Simulation summary

DFT-PBEsol predicts that tetragonal manganese distannide (101) (space group I4/mcm, no. 140) (film thickness 10.3 Å) has a density of states within about 0.2 eV of the Fermi level of 0.611 states/eV per atom, a spin polarisation near the Fermi level of -22.86 % and a largest spin moment on one atom of 2.750 μB.

DFT-r2SCAN predicts that B2 ruthenium monoaluminide (110) (film thickness 12.6 Å) has a density of states within about 0.2 eV of the Fermi level of 0.845 states/eV per atom.

DFT-PBE gives orthorhombic MnFe2 (010) (space group Cmmm, no. 65) (film thickness 8.0 Å) a density of states within about 0.2 eV of the Fermi level of 1.238 states/eV per atom and a spin polarisation near the Fermi level of 9.10 %.

DFT-r2SCAN predicts that tetragonal copper monoxide (101) (space group P42/mmc, no. 131) (film thickness 10.3 Å) has a density of states within about 0.2 eV of the Fermi level of 0.589 states/eV per atom.

DFT (LDA) predicts that MnP-type cobalt monophosphide (100) (film thickness 5.0 Å) has a density of states within about 0.2 eV of the Fermi level of 0.857 states/eV per atom.

DFT-PBE predicts that orthorhombic RuRhCoAl3 (010) (space group Amm2, no. 38) (film thickness 10.3 Å) has a density of states within about 0.2 eV of the Fermi level of 0.517 states/eV per atom.

DFT-PBE gives tetragonal CoNiGeSi (110) (space group P4mm, no. 99) (film thickness 4.4 Å) a density of states within about 0.2 eV of the Fermi level of 0.791 states/eV per atom.

DFT-r2SCAN predicts that trigonal Co2Pd (space group P-3m1, no. 164) has a density of states within about 0.2 eV of the Fermi level of 0.828 states/eV per atom, a mean Fermi velocity of 3.804 10⁵ m/s, a spin polarisation near the Fermi level of -65.41 % and a largest spin moment on one atom of 1.986 μB.

DFT-r2SCAN predicts that a (110) thin film of tantalum(IV) carbide (around 8 Å in thickness) has a density of states within about 0.2 eV of the Fermi level of 0.268 states/eV per atom.

DFT-PBE gives tetragonal ordered Zr0.5Hf0.5N (110) (space group P4/mmm, no. 123) (film thickness 9.0 Å) a density of states within about 0.2 eV of the Fermi level of 0.383 states/eV per atom.

PW91 predicts that the (010) surface of TaWN2 (space group Pmc21) (17.5 Å film) has a density of states within about 0.2 eV of the Fermi level of 0.418 states/eV per atom.

DFT (LDA) gives the (111) surface of Al (space group Fm-3m) (4.7 Å film) (remark: doubtful) a density of states within about 0.2 eV of the Fermi level of 0.596 states/eV per atom.